NiPt3 in P4/nmm / r2SCAN / net magnetic moment μ: 0.32 μB/atom
Al4InRhSc in P4/mmm / PET-OMat-S (machine-learned potential) / Hill-averaged shear modulus G_H: 53.22 GPa / aggregate Young's modulus Y (VRH): 134.5 GPa / c11: 179.8 GPa / c12: 45.46 GPa / c13: 59.79 GPa / c33: 164.3 GPa